Q: What does r²SCAN give for ordered SrTe₀.₅Se₀.₅ in No. 166?
A: The r2SCAN gap without the coupling is 2.16 eV.

Q: What does r²SCAN give for TlYCu₂F₈ in No. 97?
A: The distance to the next valence band of its spin is 0.00 eV.

Q: What does r²SCAN give for PuOsH₅ in No. 63?
A: The electron mass (along a) is 2.2 m_e, the electron mass (along c) is 7.8 m_e and the electron mass (along b) is 11 m_e.

Task: estimate the r²SCAN result for VZn in No. 67.
Answer: elastic constant (C44) 38.0 GPa, elastic constant (C55) 109 GPa and elastic constant (C66) 87.6 GPa

Q: What does r²SCAN give for NaSr₃BiO₆ in No. 167?
A: The electron effective mass is 0.52 electron masses.

Q: What does r²SCAN give for La₂HfZrP₄ in No. 10?
A: The band centre from the Fermi level (filled shells, P 3p) is -3.19 eV.

Task: estimate the r²SCAN result for Fe₃RhPd₂ in No. 65.
Answer: colour CIELAB (L*) 82, colour CIELAB (a*) 0.00, colour CIELAB (b*) 1 and colour CIELAB (C*) 1

Q: What does HSE give for CeSc2Br6 in C2/m?
A: The theoretical band gap is 0.55 eV.

Q: What does r²SCAN give for Ta₂O₃(TeO₃)₂ in No. 14?
A: The electron mass (along b) is 1.8 m_e, the electron mass (at 2° from a) is 1.9 m_e and the electron mass (at 2° from the normal to the ab plane) is 10 m_e.

Task: estimate the r²SCAN result for La3Fe2Ga9 in Immm.
Answer: states at the Fermi level 0.41 per eV per atom

Task: estimate the r²SCAN result for Sr2Ge2S5 in P21/c.
Answer: hole mass (at 20° from a) 1.2 m_e, hole mass (at 20° from the normal to the ab plane) 1.4 m_e and hole mass (along b) 5.8 m_e

Q: What does r2SCAN+rVV10 shifted to the HSE06 gap give for Bi₂SbS₄Br in No. 12?
A: The refractive index at 589 nm (nearly perpendicular to the ab plane) is 3.88, the refractive index at 589 nm (along b) is 4.14 and the refractive index at 589 nm (at 4° from a) is 4.49.

Task: estimate the r²SCAN result for VAs in I41md.
Answer: interband ε2 (3 eV) 17 and interband ε2 (5 eV) 13

Q: What does r²SCAN give for Ag₅Au₇ in No. 12?
A: The states at the Fermi level per eV per atom of its element (Ag 4d) is 0.045 and the states at the Fermi level per eV per atom of its element (Au 5d) is 0.074.

Q: What does r²SCAN give for Ca2MgPt3Si4 in P-4m2?
A: The unscreened plasma energy of free electrons is 5.12 eV, the least unscreened plasma energy over polarisations is 4.11 eV, the lowest plasmon is 16.66 eV, the plasmonic quality −ε1/ε2 at 633 nm is 0.74, the sunlight absorbed by an opaque piece is 37 % and the daylight through a 10 nm film is 43 %.

Q: What does r2SCAN+rVV10 give for Cs₂ClF in No. 166?
A: The electron density of states mass is 0.43 m_e, the effective density of conduction states at 300 K is 7.1e+18 per cm³, the distance to the next conduction band is 0.98 eV, the hole mass is 8.7 m_e, the hole density of states mass is 17 m_e and the effective density of valence states at 300 K is 1.7e+21 per cm³.